[RPBE on r²SCAN geometries] cubic RuTi (space group Pm-3m), Zr diffusion by exchange with a vacancy, starting from Zr_Ru + V_Ru, lowest-energy pair with Zr moved to the Ti site (remark: not checked against measurements; a structure wasn't relaxed in its final electronic state; an upper bound; activation energies built on it missed their lab check): migration energy for three-dimensional diffusion = 4.28 eV
[r2SCAN meta-GGA] zinc blende gallium phosphide, Ga-vacancy-assisted migration of Ga-site Sc, path: the lowest for long-range travel, charge -3 (remark: not checked against measurements): diffusion barrier = 2.13 eV
[r2SCAN meta-GGA] B1 magnesium oxide, Sn diffusing interstitially, path: the lowest for long-range travel, charge +2 (remark: not checked against measurements): diffusion barrier = 1.75 eV, pressure derivative of the migration barrier, dE_m/dP = 5.0 Å3, strain derivative of the migration barrier for biaxial strain in the (001) plane (tensile positive), minimum over orientations = -270 meV/%, strain derivative of the migration barrier for biaxial strain in the (001) plane (tensile positive), maximum over orientations = 27 meV/%, min. dE_m/dε over orientations (uniaxial stress ∥ [110], tensile ε > 0) = -195 meV/%, (∂Em/∂ε)_max over orientations, uniaxial stress along [110], tension positive = 13 meV/%
[RPBE] diffusion of the pair of substitutional Mo and a vacancy on Ti sites along the (131) twin boundary in C54 TiSi2, a < b < c (remark: not checked against measurements; a path might leave an antisite behind; may depend on the cell's width; a lower path may exist): migration barrier in the plane, perpendicular to [10-1] = 4.61 eV, lowest-direction migration energy relative to bulk = -0.51 eV, migration barrier in the easiest direction minus the bulk's, plus the segregation energy = -1.53 eV
[RPBE on r²SCAN geometries] cubic RhAl (rhodium aluminide) (space group Pm-3m), Mo diffusion by exchange with a vacancy, occupying the Rh lattice site, associated with a missing Rh atom (remark: not checked against measurements; activation energies built on it missed their lab check): migration energy for three-dimensional diffusion = 3.21 eV, energy of the highest solute–vacancy exchange transition state above the lowest-energy solute–vacancy pair = 3.21 eV
[r2SCAN meta-GGA] MoC (space group P-6m2), Ni migration by the vacancy mechanism, on C's site, paired with a vacancy of C (remark: not checked against measurements; activation energies built on it missed their lab check): migration barrier within the (001) plane = 1.98 eV, Em (3D), upper bound = 3.92 eV, energy of the highest solute–vacancy exchange transition state above the lowest-energy solute–vacancy pair = 0.19 eV
[DFT (PBEsol)] diffusion of the pair of substitutional Si and a vacancy on Al sites in bulk θ-CuAl2 (remark: the same calculation in r2SCAN missed its lab check): migration barrier Em = 0.78 eV
[optB86b-vdW on r²SCAN geometries] hexagonal Ti3SiC2 (titanium silicon carbide) (space group P63/mmc), K diffusion by exchange with a vacancy, occupying the Si lattice site, associated with a missing Si atom (remark: not checked against measurements; activation energies built on it missed their lab check): migration barrier within the (001) plane = 0.91 eV, energy of the highest solute–vacancy exchange transition state above the lowest-energy solute–vacancy pair = 0.55 eV
[r2SCAN meta-GGA] NbB2 (space group P6/mmm), Re migration by the interstitial mechanism (remark: not checked against measurements; the ideal crystal is unstable in this method): migration barrier within the (001) plane = 3.19 eV, Em (3D), upper bound = 3.66 eV, formation energy of the highest transition state for Re migration, referenced to bulk Re = 11.76 eV, energy of the true interstitial relative to the lowest-energy configuration, in which it occupies a host site = 3.03 eV, diffusion barrier between interstitial sites, excluding paths that rest on a host atom's site = 0.24 eV
[PBEsol on r²SCAN geometries] tetragonal Nb4N3 (space group I4/mmm), Cd diffusing interstitially (remark: not checked against measurements): migration barrier within the (001) plane = 3.32 eV, Em (3D), upper bound = 4.39 eV, formation energy of the highest transition state for Cd migration, referenced to bulk Cd = 10.08 eV
[r2SCAN meta-GGA] cubic TiN (titanium nitride) (space group Fm-3m), Bi diffusion by exchange with a vacancy, occupying the N lattice site, associated with a missing N atom (remark: not checked against measurements; activation energies built on it missed their lab check): migration energy for three-dimensional diffusion = 3.02 eV, energy of the highest solute–vacancy exchange transition state above the lowest-energy solute–vacancy pair = 2.08 eV
[r2SCAN meta-GGA] cubic AuAl2 (purple plague) (space group Fm-3m), Cr diffusion by exchange with a vacancy, occupying the Al lattice site, associated with a missing Al atom (remark: not checked against measurements; activation energies built on it missed their lab check): migration energy for three-dimensional diffusion = 1.08 eV, energy of the highest solute–vacancy exchange transition state above the lowest-energy solute–vacancy pair = 1.08 eV